DFT results

Bi₂O₅Zr (Pnma) by DFT-r2SCAN => formation energy -2.15 eV/atom
BaAuSeF (Cmme) by DFT-r2SCAN => formation energy -2.25 eV/atom
BaCuSe₃Y (Cmcm) by r²SCAN+rVV10 => formation energy -1.86 eV/atom
Ba₂S₆Th (P4₂/nmc) by r²SCAN+rVV10 => formation energy -1.95 eV/atom
double perovskite NbO₆SmSr₂ by DFT-r2SCAN => formation energy -3.33 eV/atom
natisite-type Li₂O₅SiTi by DFT-r2SCAN => formation energy -2.95 eV/atom
RbTe₂Y (P6₃/mmc) by r²SCAN+rVV10 => formation energy -1.66 eV/atom
Be₃Se₄Zn (P-43m) by DFT-r2SCAN => formation energy -0.89 eV/atom
HgO₂Zn (I-42d) by DFT-r2SCAN => formation energy -0.92 eV/atom
monoclinic HO₂Y by DFT-r2SCAN => formation energy -2.87 eV/atom
AuGaO₂ (R-3m) by DFT-r2SCAN => formation energy -1.33 eV/atom
Ag₂Cl₆Re (R-3) by r²SCAN+rVV10 => formation energy -0.83 eV/atom